{"formula": "o-hafnia", "sg": "Pca21", "case": "oxygen interstitial (O_i), total magnetic moment 1 μB for q = -1 and 0 μB for q = -2", "xc": "HSE", "remark": "one charge is never the lowest (negative U); such values missed their lab check", "E_rel (q = -1, from the q = -2 geometry) [eV]": 1.46, "HR factor, q = -1, starting at the q = -2 geometry": 46, "effective mode energy in charge state -1, one-dimensional -1/-2 configuration coordinate [meV]": 28, "E_rel (q = -2, from the q = -1 geometry) [eV]": 1.85, "HR factor, q = -2, starting at the q = -1 geometry": 52, "effective mode energy in charge state -2, one-dimensional -1/-2 configuration coordinate [meV]": 32}
{"formula": "a 4-atom Bi cluster on bare InP(110)", "case": "lowest form found, unreacted with the surface", "xc": "HSE06+D3(BJ)//r2SCAN+rVV10", "remark": "the same calculation in r2SCAN+rVV10 missed its lab check", "Eb = [n E_adatom/slab − E_cluster/slab − (n − 1) E_slab]/n [eV]": 0.80, "binding energy per atom relative to free atoms (positive = bound) [eV]": 2.87, "ΔE of fission into supported clusters of size 2 and 2 [eV]": 1.97}
{"formula": "reaction RuCp2* → Ru(Cp)* + (Cp)* on Ru(0001) precovered with 7.5 CO per nm²", "case": "slab cell with a surface area of 1.59 nm²", "xc": "rev-vdW-DF2", "remark": "this method missed its lab check on clean surfaces' barriers; DFT didn't follow the whole path; the clean surface's value is doubtful", "transition-state energy relative to that on the clean surface, both referenced to the gas phase [eV]": -0.44}
{"formula": "V_Se near the a-Al2O3/1L-WSe2 interface", "case": "in monolayer WSe2, 1.6 Å from interface 1, coordinated by 3 W", "xc": "HSE06+D3(BJ)", "remark": "one site in one model; shallow levels aren't counted; includes a wider rearrangement of the stack", "lowest-energy charge state when the Fermi level lies at the monolayer WSe2 valence-band edge [e]": 0.00, "lowest-energy charge state when the Fermi level is at the conduction band edge of the WSe2 monolayer [e]": -1}
{"formula": "aqueous-phase reaction H3PO4 + Sn(OH)3(OSnF(OH)2) -> SnF(OH)2(OP(O)(OH)2) + Sn(OH)4", "case": "in pure water, 1 M undissociated molecules, continuum solvation only", "xc": "PBE0-D3(BJ)/SMD//B3LYP-D4", "remark": "checked against only a few measurements", "change in Gibbs energy on reaction at 25 °C [kJ/mol]": -5.8}
{"formula": "ordered Ga0.75Al0.25P", "sg": "P-43m", "case": "platinum substitutional on gallium (Pt_Ga), ordered phase of the alloy, optimal growth conditions for incorporation, chemical potentials of -1.29 eV (Pt) and -0.5 eV (Ga) relative to their elemental references", "xc": "r2SCAN with HSE06 band edges", "remark": "the defect may not keep this charge in a larger cell; not checked against measurements", "charge-state +3 formation energy (EF at the VB maximum) [eV]": 2.66}
{"formula": "the aqueous conversion of [ReO3(H2PO4)(H2O)2] (distorted octahedral, singlet, ligand bound by 1 phosphoryl O, protonated at phosphoryl O ×2) to [ReO3(H2PO4)(H2O)] (trigonal bipyramidal, singlet, ligand bound by 1 phosphoryl O, protonated at phosphoryl O ×2)", "case": "balanced by liquid water; ligand, in any protonation state: phosphate", "xc": "ωB97M-V/SMD//B3LYP-D4 with no outer waters", "remark": "not checked against measurements", "ΔG⦵ at 25 °C [kJ/mol]": 8.2}
{"formula": "cubic SrTiO3 (Pm-3m) with Ta on 3.7% of the Ti sites (6.2×10²⁰ cm⁻³)", "case": "periodic array of neutral dopants, at the undoped r2SCAN lattice, no spin-orbit coupling", "xc": "TASK on r2SCAN geometries", "remark": "the same calculation in HSE06 missed its lab check; forms that distort the whole host were lower", "Fermi energy measured from the top of the valence band [eV]": 2.899, "electron optical mass [m_e]": 0.739, "intraband plasma frequency [eV]": 1.08}